Calculated properties

| Formula | Case | Theory | Remark | ΔN_Bader of the electrode due to the defect (positive for electrons gained) | Nearest-neighbour distance of the Si atom (Si–O) [angstrom] | QTAIM atomic charge of Si [e] |
|---|---|---|---|---|---|---|
| substitutional Si on the Hf site in the TiN(001)/m-HfO₂(010)/TiN(001) MIM stack, O-rich by 7.5 per nm² | 7-fold O-coordinated site in m-HfO₂, 3.4 Å from the electrode's outermost plane at interface 1, 9.4×10¹³ cm⁻² | r2SCAN | one site in one model; the defect moves or rebonds away from this site | 0.01 | 1.71 | 3.31 |